Computed values

NH3(a) + Cl(a) → NH2(a) + HCl(a) on tetragonal MoSi2(112) (Si-terminated) | rev-vdW-DF2 | length of the breaking N-H bond in the transition state 2.88 Å | H-Cl separation at the saddle point for the nascent bond 1.30 Å | TS imaginary mode frequency with a frozen slab (absolute value) 240 cm⁻¹ | total net Bader charge of the adsorbed species in the TS geometry -0.77 e | ΔZPE‡ (forward) -0.18 eV
the reaction N2H4* → NH2NH* + H* on Mo(110) precovered with 3.6 Br per nm², 1.12 nm² cell | rev-vdW-DF2 | length of the breaking N-H bond in the transition state 1.42 Å | TS imaginary mode frequency with a frozen slab (absolute value) 1330 cm⁻¹ | total net Bader charge of the adsorbed species in the TS geometry -0.36 e | ΔZPE‡ (forward) -0.23 eV
the reaction CH3C(CH2)NH2* → CH3C(CH2)NH* + H* on Ni/Si-terminated NiSi(111) | rev-vdW-DF2 | length of the breaking N-H bond in the transition state 1.50 Å | TS imaginary mode frequency with a frozen slab (absolute value) 1127 cm⁻¹ | total net Bader charge of the adsorbed species in the TS geometry -1.66 e | ΔZPE‡ (forward) -0.23 eV
the reaction N2H4* + O* → NH2NH* + OH* on Ru(0001) | rev-vdW-DF2 | length of the breaking N-H bond in the transition state 1.37 Å | H-O separation at the saddle point for the nascent bond 1.17 Å | TS imaginary mode frequency with a frozen slab (absolute value) 887 cm⁻¹ | total net Bader charge of the adsorbed species in the TS geometry -0.73 e | ΔZPE‡ (forward) -0.14 eV
the reaction CH2NH* → CH2N* + H* on Al/Rh-terminated RhAl(110) | rev-vdW-DF2 | length of the breaking N-H bond in the transition state 1.50 Å | TS imaginary mode frequency with a frozen slab (absolute value) 1099 cm⁻¹ | total net Bader charge of the adsorbed species in the TS geometry -0.72 e | ΔZPE‡ (forward) -0.17 eV
decomposition of adsorbed HN(CH3)2 to adsorbed N(CH3)2 and adsorbed H on silicon-terminated TiSi(210) (indexed with b < c < a) | rev-vdW-DF2 | length of the breaking N-H bond in the transition state 1.59 Å | TS imaginary mode frequency with a frozen slab (absolute value) 752 cm⁻¹ | total net Bader charge of the adsorbed species in the TS geometry -0.58 e | ΔZPE‡ (forward) -0.25 eV
cleavage of hydrogen from surface-bound CH3NH, with CH3N and H both staying adsorbed, on Mo3Si(110) terminated by silicon | rev-vdW-DF2 | length of the breaking N-H bond in the transition state 1.37 Å | TS imaginary mode frequency with a frozen slab (absolute value) 1250 cm⁻¹ | total net Bader charge of the adsorbed species in the TS geometry -1.05 e | ΔZPE‡ (forward) -0.21 eV
Ti(NH)Cl2* → TiNCl2* + H* on N/Ti-terminated TiN(100) | rev-vdW-DF2 | length of the breaking N-H bond in the transition state 1.36 Å | TS imaginary mode frequency with a frozen slab (absolute value) 1421 cm⁻¹ | total net Bader charge of the adsorbed species in the TS geometry -0.46 e | ΔZPE‡ (forward) -0.10 eV
reaction Ta((CH3)3CN)(N(CH3)2)2(NH2)* → Ta((CH3)3CN)(N(CH3)2)2(NH)* + H* on N-terminated ε-TaN(10-11) | rev-vdW-DF2 | length of the breaking N-H bond in the transition state 1.38 Å | TS imaginary mode frequency with a frozen slab (absolute value) 1305 cm⁻¹ | total net Bader charge of the adsorbed species in the TS geometry -0.69 e | ΔZPE‡ (forward) -0.24 eV
the reaction MoO(NH)(OH)* → MoO(H2O)N* on Mo/N-terminated β-Mo2N(001) | rev-vdW-DF2 | length of the breaking N-H bond in the transition state 1.26 Å | H-O separation at the saddle point for the nascent bond 1.28 Å | TS imaginary mode frequency with a frozen slab (absolute value) 1240 cm⁻¹ | total net Bader charge of the adsorbed species in the TS geometry -1.07 e | ΔZPE‡ (forward) -0.13 eV
loss of one H atom from adsorbed CH3NH2 to the Ni(111) surface, leaving CH3NH* and H* | rev-vdW-DF2 | length of the breaking N-H bond in the transition state 1.47 Å | TS imaginary mode frequency with a frozen slab (absolute value) 1175 cm⁻¹ | total net Bader charge of the adsorbed species in the TS geometry -0.13 e | ΔZPE‡ (forward) -0.21 eV
loss of one H atom from adsorbed NH2N to the Cu(111) surface, leaving NHN* and H* | rev-vdW-DF2 | length of the breaking N-H bond in the transition state 1.53 Å | TS imaginary mode frequency with a frozen slab (absolute value) 1198 cm⁻¹ | total net Bader charge of the adsorbed species in the TS geometry -0.63 e | ΔZPE‡ (forward) -0.21 eV
the reaction NH3* + F* → NH2* + HF* on Ni-terminated δ-Ni2Si(100) (axes b < a < c) | rev-vdW-DF2 | length of the breaking N-H bond in the transition state 2.50 Å | H-F separation at the saddle point for the nascent bond 0.94 Å | TS imaginary mode frequency with a frozen slab (absolute value) 264 cm⁻¹ | total net Bader charge of the adsorbed species in the TS geometry -0.66 e | ΔZPE‡ (forward) -0.09 eV
elementary step NH3* + F* → NH2* + HF* on Co(0001) | rev-vdW-DF2 | length of the breaking N-H bond in the transition state 1.47 Å | H-F separation at the saddle point for the nascent bond 1.07 Å | TS imaginary mode frequency with a frozen slab (absolute value) 245 cm⁻¹ | total net Bader charge of the adsorbed species in the TS geometry -0.56 e | ΔZPE‡ (forward) -0.13 eV
the reaction NH3* → NH2* + H* on Rh(111) precovered with 7.0 Cl per nm², 1.01 nm² cell | rev-vdW-DF2 | length of the breaking N-H bond in the transition state 1.50 Å | TS imaginary mode frequency with a frozen slab (absolute value) 1032 cm⁻¹ | total net Bader charge of the adsorbed species in the TS geometry 0.08 e | ΔZPE‡ (forward) -0.19 eV
the reaction NH3* + Cl* → NH2* + HCl* on Al-terminated γ-TiAl(110) | rev-vdW-DF2 | length of the breaking N-H bond in the transition state 1.78 Å | H-Cl separation at the saddle point for the nascent bond 1.37 Å | TS imaginary mode frequency with a frozen slab (absolute value) 256 cm⁻¹ | total net Bader charge of the adsorbed species in the TS geometry -0.87 e | ΔZPE‡ (forward) -0.15 eV